[PBEsol ΔSCF on r2SCAN+rVV10 geometries] bare a-InGaZnO4 surface, O atom (bonded to C; one of 5 alike) of intact adsorbed dicobalt hexacarbonyl tert-butylacetylene, coverage = 0.86/nm2 (remark: its lab check passed, but had no case like this; one small patch, and a learned potential made the glass; less sure, as electrons probably drifted into a level that the hole pulls down): O 1s binding energy (referenced to the vacuum level of the adsorbate-free surface, calibrated to one measured line) = 539.33 eV, O 1s CLS relative to the substrate component = 3.25 eV
[PBEsol ΔSCF on r2SCAN+rVV10 geometries] Ru(0001) fully covered with fcc-site H, O atom (in HO2; bonded to H and O, and to Ru of the surface) of reacted O2 (turned into HO2 (with H from the slab, on Ru)), coverage = 0.99/nm2 (remark: other products may be lower): binding energy Eb of the oxygen 1s level with respect to the Fermi energy after calibration to one experimental line = 532.25 eV
[HSE06 ΔSCF on r2SCAN+rVV10 geometries] dried non-crystalline SiO2 with strained, surface-exposed Si and free OH at an areal density of 1.4 nm⁻², surface O atom (bonded to H and Si, and to B of the adsorbate; 0.3 Å below the adsorbate-free surface's top heavy atom) beside intact adsorbed BCl3, coverage = 0.69/nm2 (remark: its lab check passed, but had no case like this; one small patch, and a learned potential made the glass; the surface is metastable, as it has a lower form; at best metastable, as a reacted form is lower): O 1s binding energy (referenced to the vacuum level of the adsorbate-free surface, calibrated to one measured line) = 540.44 eV, O 1s CLS relative to the substrate component = 2.28 eV
[r2SCAN ΔSCF on r2SCAN+rVV10 geometries] surface-hydroxylated (0001) α-Al2O3 (areal density of bridging OH = 15.3 nm⁻²), surface O atom (bonded to H and Al, and to Sn of the adsorbate; donating 2 H bonds to O; 0.4 Å above the adsorbate-free surface's top heavy atom) beside intact adsorbed SnBr4, coverage = 0.73/nm2 (remark: its lab check passed, but had no case like this; a bond of the surface opens): O 1s binding energy (referenced to the vacuum level of the adsorbate-free surface, calibrated to one measured line) = 536.42 eV, O 1s CLS relative to the substrate component = 2.18 eV, O 1s initial-state shift vs. the substrate line = 2.36 eV, final-state (screening) contribution to the O 1s binding energy shift from the substrate line = -0.18 eV
[RPBE ΔSCF on r2SCAN+rVV10 geometries] bare (111)-oriented rhodium surface, O atom (in C4MoO4; bonded to C; O-C 1.14 Å; one of 2 alike) of reacted Mo(CO)6 (split into C4MoO4 (on Rh) and 2 × CO (on Rh)), coverage = 1.01/nm2 (remark: its lab check passed, but had no case like this; other products may be lower; a charge-transfer final state, so the main line may lie higher): binding energy Eb of the oxygen 1s level with respect to the Fermi energy after calibration to one experimental line = 531.55 eV
[PBEsol ΔSCF on r2SCAN+rVV10 geometries] H:Si0.5Ge0.5(100)-(2×1) with both atoms of every dimer singly H-terminated, O atom (in C2H2F3O2; bonded to H and C) of reacted CF3COOH (turned into C2H2F3O2 (with H from the slab, on Si)), coverage = 0.82/nm2 (remark: one random arrangement of the alloy; other products may be lower): O 1s binding energy (referenced to the vacuum level of the adsorbate-free surface, calibrated to one measured line) = 537.96 eV
[PBEsol ΔSCF on r2SCAN+rVV10 geometries] bare (0001)-oriented β-Si3N4 surface, O atom (bonded to C, and to Si of the surface; accepting an H bond from O) of intact adsorbed acetylacetone (enol), coverage = 0.67/nm2 (remark: its lab check passed, but had no case like this; the surface is metastable, as it has a lower form; at best metastable, as a reacted form is lower): O 1s binding energy (referenced to the vacuum level of the adsorbate-free surface, calibrated to one measured line) = 538.15 eV
[PBEsol ΔSCF on r2SCAN+rVV10 geometries] am-HfO2 with a surface OH concentration of 6.7 per nm², surface O atom (bonded to 2 H and Hf; donating an H bond to O; 1.0 Å below the adsorbate-free surface's top heavy atom) beside reacted HF (split into F (on Hf) and H (on O)), coverage = 0.84/nm2 (remark: its lab check passed, but had no case like this; one small patch, and a learned potential made the glass; other products may be lower): O 1s binding energy (referenced to the vacuum level of the adsorbate-free surface, calibrated to one measured line) = 538.08 eV, O 1s CLS relative to the substrate component = 3.57 eV
[RPBE ΔSCF on r2SCAN+rVV10 geometries] (111)-oriented TiN with O on every N site of the next growth layer and H attached to one of every three such O atoms, O atom (bonded to C, and to Ti of the surface) of intact adsorbed benzaldehyde, coverage = 1.08/nm2 (remark: its lab check passed, but had no case like this; an idealized termination; a bond of the surface opens): binding energy Eb of the oxygen 1s level with respect to the Fermi energy after calibration to one experimental line = 531.07 eV
[PBEsol ΔSCF on r2SCAN+rVV10 geometries] (0001) face of hexagonal-phase La2O3 after hydroxylation, with OH at an areal density of 10.0 nm⁻², O atom (in CH3O3S; bonded to S; accepting an H bond from O) of the adsorbed product of the step OH* + MeSO3H → O3SMe* + H2O, coverage = 0.83/nm2 (remark: its lab check passed, but had no case like this; one of several forms of this termination; the surface is metastable, as it has a lower form; the product may have lower forms; a little less sure, as it converged slowly): O 1s binding energy (referenced to the vacuum level of the adsorbate-free surface, calibrated to one measured line) = 536.11 eV
[LAK ΔSCF on r2SCAN geometries] amorphous Al2O3 between Mo(110) electrodes with 6.2 more O per nm², O atom (bonded to 4 Al at 1.82 to 2.14 Å; 4.4 Å into the amorphous Al2O3 from the electrode's outer plane) in a stack (remark: atoms' shifts narrowly missed their lab check; one small model of the interface; the stack has a lower, rebuilt form; the oxide's binding energies are probably too high): binding energy of the oxygen 1s core level from the Fermi energy, calibrated using one experimental line = 533.13 eV
[RPBE ΔSCF on r2SCAN+rVV10 geometries] (111) surface of iridium with 25% of its fcc hollows occupied by oxygen in a 2×2 superstructure, O atom (bonded to N) of intact adsorbed N2O, coverage = 0.98/nm2 (remark: at best metastable, as a reacted form is lower): binding energy Eb of the oxygen 1s level with respect to the Fermi energy after calibration to one experimental line = 533.34 eV
[RPBE ΔSCF on r2SCAN+rVV10 geometries] bare NiSi(010), in the setting Pnma, whose b is the shortest axis, O atom (in C5CrO5; bonded to C; one of 4 alike) of reacted Cr(CO)6 (split into C5CrO5 (on Ni and Si) and CO (on Ni)), coverage 0.89 per nm² (remark: its lab check passed, but had no case like this; the thin slab distorts; the surface is metastable, as it has a lower form; other products may be lower): binding energy Eb of the oxygen 1s level with respect to the Fermi energy after calibration to one experimental line = 532.44 eV
[PBEsol ΔSCF on r2SCAN+rVV10 geometries] clean NiAl(110) slab, O atom (bonded to C and Ti) of intact adsorbed Ti(OMe)4, coverage = 1.08/nm2 (remark: its lab check passed, but had no case like this): binding energy Eb of the oxygen 1s level with respect to the Fermi energy after calibration to one experimental line = 531.39 eV
[HSE06 ΔSCF] amorphous Al2O3 on amorphous In3GaZn2O8, mean line of the regular O atoms inside the amorphous Al2O3 in a stack (remark: one small model of the interface; includes this model's interface dipole): O 1s core level to amorphous In3GaZn2O8 VBM energy separation (calibrated to one measured peak) = 528.71 eV
[r2SCAN ΔSCF on r2SCAN+rVV10 geometries] clean RuAl(110) slab, O atom (in C5MoO5; bonded to C, and to Ru of the surface; one of 2 alike) of reacted Mo(CO)6 (split into C5MoO5 (on Al and Ru) and CO (on Al and Ru)), coverage = 1.00/nm2 (remark: its lab check passed, but had no case like this; other products may be lower): binding energy Eb of the oxygen 1s level with respect to the Fermi energy after calibration to one experimental line = 530.76 eV